We ran DD-PBE0 on HSE06 geometries on a pair made of Fe on the Ga site and F on the N site (Fe_Ga–F_N) in hexagonal gallium(III) nitride (charge +2, spin 5/2, about Cs symmetry, nucleus: Ga with 4 N at 1.93 to 1.96 Å, 3.2 Å from the atom with the most spin, mean of 2 alike, the higher in isotropic coupling's size of 2 such) (remark: the isotropic part lacks core polarization) and found that its gallium-69 contact hyperfine constant is 7.87 MHz and its b(⁶⁹Ga) (axial hf term, A∥ = a + 2b) is 1.41 MHz.